Calculated properties

Q: What does r²SCAN+rVV10 give for TiI2F2 (R3)?
A: The mean atomic volume is 27.1 Å^3/atom.

Task: estimate the r²SCAN+U result for Ti2KF7 (I4/mmm, No. 139).
Answer: calculated lowest direct bandgap 2.36 eV

Task: estimate the r²SCAN+D4 result for LuMoO7I (P3, No. 143).
Answer: mean atomic volume 18.8 Å^3/atom

Task: estimate the r²SCAN+rVV10 result for TaLi2CsS4 (I-42m, No. 121).
Answer: density ρ 3.67 g/cc and E_coh per atom 4.45 eV per atom

Task: estimate the r²SCAN+U result for beta-Co2As2O7 (C2/m, No. 12).
Answer: density ρ 4.80 g/cc

Q: What does HSE06 give for Ca2NI (P63/mmc, No. 194)?
A: The mean atomic volume is 22.8 Å^3/atom.

Task: estimate the r2SCAN result for Co2FeMn4 (R-3m, No. 166).
Answer: net magnetization 1.01 μB per atom

Task: estimate the HSEsol result for Te2Cl (C2/m).
Answer: calculated band gap E_g 0.75 eV

Task: estimate the r2SCAN result for Sn2HgCs2 (P-42m, No. 111).
Answer: calculated band gap E_g 0.00 eV

Q: What does r²SCAN+rVV10 give for Pb2TlBr5 (I4/mcm, No. 140)?
A: The mean atomic volume is 30.7 Å^3/atom.

Task: estimate the r²SCAN+rVV10 result for TaCu2LiSe4 (I-42m, No. 121).
Answer: calculated band gap of the free-standing monolayer 2.13 eV

Task: estimate the r²SCAN+U result for FeLi2F6 (P42/mnm, No. 136).
Answer: net magnetization 0.00 μB per atom